| formula | symmetry | case | functional | result |
|---|---|---|---|---|
| Zr2Ni2GaSb | I-42d | temperature: 300, doping: 20 | r2SCAN meta-GGA | n-type N_v*K* at room temperature and a carrier density of 10²⁰ cm⁻³ 4.5; n-type power factor anisotropy at room temperature (best-axis peak over worst-axis value at the same doping) 1.1; p-type Fermi surface complexity factor N_v*K* at 10²⁰ cm⁻³ and 300 K 5.5; p-type PF_best/PF_worst at room temperature and the optimal doping for the best axis 3.1 |
| BaTe3Zr | Pnma | temperature: 300, doping: 20 | r2SCAN meta-GGA | n-type N_v*K* at room temperature and a carrier density of 10²⁰ cm⁻³ 2.6; n-type power factor anisotropy at room temperature (best-axis peak over worst-axis value at the same doping) 13.2; p-type Fermi surface complexity factor N_v*K* at 10²⁰ cm⁻³ and 300 K 2.0; p-type PF_best/PF_worst at room temperature and the optimal doping for the best axis 4.1; two-signed thermopower at room temperature 23 μV/K |